DFT results

Formula & Space group & Method & ΔE_mix vs. Amm2 Sr₂PdNiAs₄ and Amm2 Ca₂PdNiAs₄ [meV per atom] \\
\hline
triclinic SrCaPdNiAs₄ & P1, #1 & MACE-MPA-0 (machine-learned potential) & 2.461 \\